{"formula": "gas-phase reaction HfCpCl3 + Si(NH2)(OSiH3)3 → Hf(NHSi(OSiH3)3)CpCl2 + HCl", "case": "second reactant: a molecular model of an amino group on oxide; surface modeled: silicon oxynitride", "xc": "ωB97X-D3(BJ)", "remark": "the new group bends back onto the metal, which a surface may not allow", "Hf-N distance (new bond in the first product) [Å]": 2.08, "Hf-N Mayer bond order (new bond in the first product)": 0.95, "Hirshfeld charge on the Hf in the first product [e]": 0.59}
{"formula": "the second intermediate in the aqueous cleavage of the Hf-N bond of HfF3-NHHf(OH)3 (a cluster model of the oxidised surface of a nitride of Hf) by HF2⁻", "case": "3 further explicit waters, etchant at 1 mol/L, a path on which the metal first binds the new group; at this point: with the bond whole and a new group other than water on the metal", "xc": "B3LYP-D4/C-PCM", "Hf-N distance (bond to the leaving group) [Å]": 2.294}
{"formula": "fifth transition state in the aqueous cleavage of the Hf-N bond of Hf(NH2)3-NHHf(NH2)3 (a cluster model of a nitrogen-rich nitride of Hf) by HF2⁻", "case": "3 further explicit waters, etchant at 1 mol/L, a path on which the metal first binds the new group; at this point: Hf-N breaks", "xc": "B3LYP-D4/C-PCM", "Hf-N distance (bond to the leaving group) [Å]": 3.071, "magnitude of the imaginary frequency [cm-1]": 90}